Calculations on ZnO:Mo (P63mc, [Mo] = 2.6×10²¹ cm⁻³, 6.25% of Zn sites) (periodic array of neutral dopants, at the undoped r2SCAN lattice, site symmetry m, no spin-orbit coupling) with TASK on r²SCAN geometries (remark: the same calculation in HSE06 missed its lab check; another form is close in energy, and other methods may prefer it; dopant states pin the Fermi level, so the carrier count is an estimate) yield an optical bandgap increase with E_F raised rigidly in the undoped host bands to give the same electron count of 1.694 eV, a rigid-band conductivity effective mass of the pure host at the same free-electron density of 0.522 m₀ and an unscreened plasmon energy of the undoped host at matched electron density in the rigid-band approximation (RBA) of 2.30 eV.

With TASK on r²SCAN geometries, we obtain for Te-site-doped ZnTe (F-43m) with 5.6×10²⁰ As atoms per cm³ (3.12% of that sublattice) (periodic array of neutral dopants, at the undoped r2SCAN+rVV10 lattice, no spin-orbit coupling) (remark: the same calculation in HSE06 missed its lab check) an optical band gap widening of 0.203 eV, an optical m* for p-type carriers of 0.526 m₀ and a plasma energy E_p without background dielectric screening of 1.21 eV.